{"formula": "Sn9C", "sg": "Cm", "xc": "r2SCAN", "density of states within about 0.2 eV of the Fermi level [states/eV per atom]": 0.119}
{"formula": "ZrNb3Si2C6", "sg": "P3m1", "xc": "r2SCAN", "lattice constant a [Å]": 3.310, "lattice constant c [Å]": 16.79, "density [g/cm³]": 5.193, "mean distance to the nearest neighbour [Å]": 2.001}
{"formula": "Al4PAs2Sb", "sg": "R3m", "xc": "HSE06+D3(BJ)", "theoretical band gap [eV]": 1.08}
{"formula": "HfTi3O8", "sg": "Cm", "case": "biaxially strained by -3.6% in the (001) plane", "xc": "WC", "theoretical band gap [eV]": 3.01}
{"formula": "Y2Si2O7", "sg": "P21/m", "xc": "PBEsol", "energy relative to the C2/m structure [meV/atom]": 11.74}
{"formula": "Mg2GaAl3O8", "sg": "Cm", "case": "+1.5% uniaxial deformation along [010]", "xc": "mBJ", "mean electron mass [m_e]": 0.41}
{"formula": "WMoN2", "sg": "Pmm2", "xc": "revTPSS", "density of states within about 0.2 eV of the Fermi level [states/eV per atom]": 0.520, "mean Fermi velocity [10⁵ m/s]": 5.554}
{"formula": "LuCoO3 perovskite", "sg": "Pnma", "xc": "PBE+U", "energy of formation [eV/atom]": -2.70}
{"formula": "Li2Ca2Mg2O5", "sg": "P-3m1", "xc": "MACE-MPA-0 (machine-learned potential)", "shear modulus (Hill average) [GPa]": 75.81, "Young's modulus (Hill average) [GPa]": 187.2, "elastic constant C11 [GPa]": 212.1, "elastic constant C12 [GPa]": 78.95, "elastic constant C13 [GPa]": 60.88, "elastic constant C33 [GPa]": 232.4}
{"formula": "GaAl3N4", "sg": "P-43m", "xc": "WC", "mean electron mass [m_e]": 0.46}
{"formula": "hexagonal HfB2", "case": "-1.6% uniaxial deformation along [0001]", "xc": "r2SCAN", "density of states within about 0.2 eV of the Fermi level [states/eV per atom]": 0.098, "energy relative to the unstrained cell [meV/atom]": 3.401, "uniaxial stress, positive in tension [GPa]": -6.817}
{"formula": "WMoTe4", "sg": "Pmmn", "case": "+1.5% uniaxial deformation along [001]", "xc": "LDA", "hole mass (harmonic mean over directions) [m_e]": 1.247}